DFT results

formula, symmetry, system, method, remark, result
monoclinic La2GaAlSe6, #12, -, DFT-LDA, doubtful: the gap is so narrow that the bands may be inverted, directionally averaged hole effective mass (harmonic mean) 0.291 mₑ
orthorhombic ScInN2, #31, uniaxial strain ∥ [001]: +2.4%, r2SCAN meta-GGA, doubtful, directionally averaged hole effective mass (harmonic mean) 1.018 mₑ
orthorhombic SnSi5, #44, -, DFT-LDA, doubtful: the gap is so narrow that the bands may be inverted, directionally averaged hole effective mass (harmonic mean) 0.194 mₑ
orthorhombic Cs2Tl2Br3Cl3, #42, uniaxial strain ∥ [010]: +0.8%, r2SCAN+D4, doubtful, directionally averaged hole effective mass (harmonic mean) 0.559 mₑ
cotunnite (PbCl2), #62, biaxially strained by +2.25% in the (010) plane, DFT-LDA, doubtful, directionally averaged hole effective mass (harmonic mean) 2.008 mₑ
hexagonal BN, #194, -, non-SCC DFTB+LJ (tight binding), doubtful, directionally averaged hole effective mass (harmonic mean) 0.967 mₑ
In3AlGa2Se6, -, "sheet, strained +1.2% along both in-plane axes", DFT (PBEsol), -, directionally averaged hole effective mass (harmonic mean) 3.071 mₑ; energy difference ΔE with respect to the unstrained lattice 2.102 meV/atom; mean in-plane stress (σxx + σyy)/2 (negative in compression) 0.907 N/m
anhydrite (CaSO4), #63, "under uniaxial strain of +1.6% in the [100] direction, other dimensions fixed", r2SCAN meta-GGA, doubtful, directionally averaged hole effective mass (harmonic mean) 4.036 mₑ